First-principles data

LDA predicts that Rh3Cd [#194] (remark: doubtful) has an average DOS within approximately ±0.2 eV of the Fermi level of 1.412 states/eV per atom.
HSE06 gives TiRh7 [#225] (+3% equibiaxial strain in (001), other strain components zero) an average DOS within approximately ±0.2 eV of the Fermi level of 0.872 states/eV per atom, an E_strain of 44.04 meV atom⁻¹ and an average in-plane stress (σxx + σyy)/2 (tensile > 0) of 15.91 GPa.
PBEsol predicts that Ti2CuGe [#123] (+1% isotropic strain within the (001) plane) has an average DOS within approximately ±0.2 eV of the Fermi level of 1.002 states/eV per atom, a Fermi velocity averaged over the Fermi surface of 2.547 10⁵ m/s, an E_strain of 1.123 meV atom⁻¹ and an average in-plane stress (σxx + σyy)/2 (tensile > 0) of 1.123 GPa.
HSEsol predicts that TaC2 [#191] (using the TaB2 cell parameters) has an average DOS within approximately ±0.2 eV of the Fermi level of 0.393 states/eV per atom and a Fermi velocity averaged over the Fermi surface of 9.223 10⁵ m/s.
PBEsol predicts that NiRh4Al5 [P4/m] has an average DOS within approximately ±0.2 eV of the Fermi level of 0.414 states/eV per atom.
PBEsol gives YGeTe [P4/nmm] an average DOS within approximately ±0.2 eV of the Fermi level of 0.514 states/eV per atom, an arithmetic mean of the Voigt and Reuss shear moduli of 41.14 GPa, a Young's modulus (Voigt–Reuss–Hill average) of 102.3 GPa, an elastic stiffness c11 of 122.2 GPa, an elastic stiffness c12 of 44.47 GPa and an elastic stiffness c13 of 42.51 GPa.
SCAN predicts that Ba2TiMnSe6 [#164] (+1.5% isotropic strain within the (0001) plane) (remark: not the ground state) has an average DOS within approximately ±0.2 eV of the Fermi level of 0.184 states/eV per atom, a spin polarisation of the electronic states near the Fermi level of 28.05 % and a highest spin magnetic moment among all atomic sites of 3.244 μ_B.
HSE06 predicts that InGaPSb [#160] (+1.2% uniaxial strain parallel to [0001]) has an average DOS within approximately ±0.2 eV of the Fermi level of 0.035 states/eV per atom, an E_strain of 1.325 meV atom⁻¹ and a uniaxial normal stress (compression negative) of 1.290 GPa.
r²SCAN predicts that YZrLi2 [#225] (using the YZrZn2 cell parameters) has an average DOS within approximately ±0.2 eV of the Fermi level of 1.188 states/eV per atom, a polarization-averaged intraband plasma energy of 3.915 eV and a directionally averaged resistivity–mean free path product of 11.20 10⁻¹⁶ Ω m².
r²SCAN predicts that In4HgSeTe2 [#10] (at p = 1 GPa) has an average DOS within approximately ±0.2 eV of the Fermi level of 0.366 states/eV per atom.
HSE03 gives NiZn8 [I4/mmm] an average DOS within approximately ±0.2 eV of the Fermi level of 0.246 states/eV per atom.
r²SCAN gives PtBiTe [#31] (+1.6% uniaxial strain parallel to [001]) an average DOS within approximately ±0.2 eV of the Fermi level of 0.516 states/eV per atom, an E_strain of 2.074 meV atom⁻¹ and a uniaxial normal stress (compression negative) of 1.519 GPa.
r²SCAN predicts that PdAl2 [P-62m] has an average DOS within approximately ±0.2 eV of the Fermi level of 0.313 states/eV per atom.
LDA+SOC gives TaMoCN [#44] an average DOS within approximately ±0.2 eV of the Fermi level of 0.083 states/eV per atom.
GAM gives Zr4W [#87] an average DOS within approximately ±0.2 eV of the Fermi level of 1.413 states/eV per atom.
LDA+SOC gives MoNb4CN4 [#156] an average DOS within approximately ±0.2 eV of the Fermi level of 0.237 states/eV per atom.
vdW-DF-cx gives Ca2Pd2Cd [#71] an average DOS within approximately ±0.2 eV of the Fermi level of 0.410 states/eV per atom.
r²SCAN predicts that Ca2Au3Ga [#25] (using the Ba2Au3Ga cell parameters) (remark: doubtful) has an average DOS within approximately ±0.2 eV of the Fermi level of 0.512 states/eV per atom.
vdW-DF-cx gives In3Zn2Sn [#123] (using the Mg3Zn2Sn cell parameters) an average DOS within approximately ±0.2 eV of the Fermi level of 0.397 states/eV per atom.
MS-PBEl predicts that SrCu2GeSi [#107] (using the SrAg2GeSi cell parameters) has an average DOS within approximately ±0.2 eV of the Fermi level of 0.356 states/eV per atom.
WC gives CrRh3 [#221] an average DOS within approximately ±0.2 eV of the Fermi level of 0.961 states/eV per atom, a Fermi velocity averaged over the Fermi surface of 4.704 10⁵ m/s, a spin polarisation of the electronic states near the Fermi level of 37.67 % and a highest spin magnetic moment among all atomic sites of 1.743 μ_B.
rev-vdW-DF2 predicts that TiZr2Al [I4/mmm] (on the lattice of ScZr2Al) has an average DOS within approximately ±0.2 eV of the Fermi level of 1.074 states/eV per atom and a Fermi velocity averaged over the Fermi surface of 2.675 10⁵ m/s.
LDA gives VPd2Pt [#123] an average DOS within approximately ±0.2 eV of the Fermi level of 1.076 states/eV per atom, a Fermi velocity averaged over the Fermi surface of 2.313 10⁵ m/s, a spin polarisation of the electronic states near the Fermi level of 83.97 % and a highest spin magnetic moment among all atomic sites of 1.163 μ_B.
rVV10 predicts that NbS2 [#166] (at p = 1.5 GPa) has an average DOS within approximately ±0.2 eV of the Fermi level of 0.641 states/eV per atom and a Fermi velocity averaged over the Fermi surface of 4.149 10⁵ m/s.